The reaction BH3(g) + H* → BH2* + H2(g) (exchange with a surface group; the two bonds swap partners) at a surface Si atom on H-covered Si(001)-2×1, strained by +3.0% in its plane (2.51 nm² cell) was studied in r2SCAN+rVV10 (remark: the saddle covers only a later part of the step), where its ΔZPE‡ (transition state minus adsorbed state) equals -0.16 eV and its ΔZPE of the transition state relative to the separated reactants equals -0.03 eV.
The reaction O-MoCl2(OH)2* + H2O → O-MoCl(OH)3* + HCl (co-reactant's ligand exchange; following O-H* + MoCl5 → O-MoCl4* + HCl and then O-MoCl4* + H2O → O-MoCl3(OH)* + HCl and then O-MoCl3(OH)* + H2O → O-MoCl2(OH)2* + HCl; the grafted Mo is bonded to one O of the surface) on α-cristobalite SiO2(101) with 4.9 single silanols per nm² (1.63 nm² cell) was studied in r2SCAN+rVV10 (remark: other bonds change too), where its ΔZPE‡ (transition state minus adsorbed state) equals -0.05 eV, its ΔZPE of the transition state relative to the separated reactants equals 0.07 eV and its ZPE contribution to the overall reaction energy, with reactants and products both at infinite separation equals -0.04 eV.
Within r2SCAN+rVV10, the etch step (*Ge)2(*GeF)SiF + HF(g) → (*Ge)2SiF2 + *GeHF (HF breaking the Si-Ge dimer bond) on Si0.5Ge0.5(100)-(2×1), with one F on each dimer atom (at a site where one Si atom starts bonded to F at 1.59, Ge at 2.38, Ge at 2.39, Ge at 2.46 Å, 1.22 nm² cell) (remark: one random arrangement of the alloy) is found to have a zero-point energy correction to the activation barrier, relative to the adsorbed state of -0.08 eV, a zero-point correction to the apparent activation barrier, measured from the separated reactants of 0.00 eV, a ΔZPE_ads (before reaction) of 0.08 eV and a ZPE(product) − ZPE(separated reactants) of 0.03 eV.